Calculated properties

| compound | space group | system | functional | result |
|---|---|---|---|---|
| CaMg28Cr2VO32 | Fmm2 | - | HSE06 | density 3.77 g/cm³; energy above competing phases 47 meV/atom |
| Al7CuSr2 | P-4m2, no. 115 | - | r2SCAN+rVV10 | density 3.35 g/cm³; energy above competing phases 45 meV/atom; cohesive energy 3.67 eV/atom; states at Fermi level 0.26 per eV per atom |
| BiNiO4 | I41md | - | r2SCAN | density 7.89 g/cm³; energy above competing phases 95 meV/atom; cohesive energy 3.95 eV/atom; states at Fermi level 0.01 per eV per atom |
| Na2CaSi4 | R-3m | - | r2SCAN+rVV10 | density 1.95 g/cm³; energy above competing phases 42 meV/atom; cohesive energy 3.58 eV/atom; states at Fermi level 0.12 per eV per atom |
| C2UZr | R-3m, no. 166 | - | r2SCAN+rVV10 | density 10.35 g/cm³; energy above competing phases 15 meV/atom; cohesive energy 7.49 eV/atom; states at Fermi level 0.59 per eV per atom |
| CaO4Ru | Pbcn, no. 60 | - | r2SCAN | density 4.32 g/cm³; energy above competing phases 3 meV/atom; cohesive energy 5.09 eV/atom |
| W2N3 | Cm | - | r2SCAN+rVV10 | density 12.61 g/cm³; energy above competing phases -105 meV/atom; cohesive energy 6.86 eV/atom; states at Fermi level 0.02 per eV per atom |
| Ga7Pt8ReSn8 | F-43m, no. 216 | spin polarization neglected | r2SCAN | density 11.10 g/cm³; cohesive energy 4.56 eV/atom; states at Fermi level 0.303 per eV per atom |
| AsRhSr | P2_13, no. 198 | - | r2SCAN | density 6.34 g/cm³; energy above competing phases -48 meV/atom; cohesive energy 4.37 eV/atom; states at Fermi level 0.23 per eV per atom |
| MnRe3Ta2 | P6_3/mmc, no. 194 | - | r2SCAN | density 17.16 g/cm³; energy above competing phases 147 meV/atom; cohesive energy 7.16 eV/atom; states at Fermi level 0.82 per eV per atom |
| Cd8GeOSb14Si8 | C2, no. 5 | spin polarization neglected | HSEsol | density 5.32 g/cm³ |
| pyrite-type CdS2 | - | - | r2SCAN+rVV10 | density 4.66 g/cm³; energy above competing phases 20 meV/atom; cohesive energy 3.00 eV/atom |